When oxygen atoms inserted at random interstitial positions in Al1 Ti1 in P4/mmm (c = 2.9/100 per lattice site, no phonons, direction-averaged) is calculated with r2SCAN + Kubo-Greenwood on PBEsol geometries (remark: not checked against measurements), the residual resistivity ρ0 is 38.8 μΩ cm and the specific residual resistivity of the defects ρ0/c is 13 μΩ cm per % of sites.
We ran transition-state theory on ωB97M-V//PBE0-D3(BJ) on the gas-phase reaction WBr6 + H2O → WBr5(OH) + HBr (remark: not checked against measurements; the barrier from the reactants' complex may be much higher) and found that its decadic logarithm of the rate per molecule (s⁻¹) at T = 200 °C with 100 Pa of the co-reactant is -5.0, its decadic logarithm of the rate per molecule (s⁻¹) at T = 300 °C with 100 Pa of the co-reactant is -3.5 and its decadic logarithm of the rate per molecule (s⁻¹) at T = 400 °C with 100 Pa of the co-reactant is -2.5.
When an In atom (with a share of the trapped electrons; neighbours O at 2.14, 2.27, 2.31 and 2.50 Å; nearest metal In at 2.93 Å; 2.01 Å from the defect) at an O vacancy (charge 0; the missing O was bonded to 2 In and 1 Ga; nearest metals In at 2.0 Å, In at 2.4 Å, Ga at 2.6 Å, Zn at 3.1 Å and In at 3.8 Å) in amorphous In-Ga-Zn oxide (In:Ga:Zn = 1:1:2) is calculated with r2SCAN ΔSCF (remark: not checked against measurements; a learned potential made the glass), the In 3d binding energy relative to the average for indium in the defect-free film is -0.43 eV.
When 3C-SiC:As (F-43m, 1.56% of C sites, [As] = 7.6×10²⁰ cm⁻³) (without spin-orbit coupling, periodic arrangement of neutral dopant atoms, undoped bulk r2SCAN cell dimensions) is calculated with TASK on r2SCAN geometries (remark: not checked against measurements), the free electrons per dopant is 1.
We ran r2SCAN on Sn-substituted InGaZnO₄ (R3m, 25% of the Ga sublattice, 3.1×10²¹ cm⁻³) (crystal with separate Ga and Zn layers, neutral dopants in a periodic supercell, undoped r2SCAN lattice parameters, without SOC) (remark: the same calculation in HSE06 missed its lab check) and found that its m*e,opt is 0.691 mₑ and its unscreened plasma frequency is 2.47 eV.
We ran ωB97X-D3(BJ) on gaseous SiF3(dmae)⁺ (doublet, rearranged, cation of: (2-dimethylaminoethoxy)trifluorosilane) and found that its ZPVE is 4.213 eV.
We ran LDA on r2SCAN+rVV10 geometries on a free-standing Hf₀.₅Zr₀.₅O₂ slab (parent phase: monoclinic P21/c, orientation: (001), cation layers: 6) (alternating Hf and Zr planes, -3% biaxial strain, clean surfaces) (remark: not checked against measurements) and found that its surface energy (mean of both faces, relative to the equally strained crystal) is 1.78 J m⁻², its energy relative to the unstrained bulk monoclinic (P21/c) phase is 509.4 meV per cation, its bulk energy difference ΔE (equally strained parent crystal minus unstrained monoclinic P21/c) is 46.0 meV per cation and its absolute electrostatic potential energy difference between the vacuum regions on either side of the slab is 0.09 eV.
When the gas-phase reaction MoCl4(thf)2 → MoCl3(thf)2 + Cl (thf: tetrahydrofuran) is calculated with r2SCAN-D4//PBE0-D3(BJ), the bond dissociation enthalpy (BDE) at 298 K is 310.7 kJ mol⁻¹.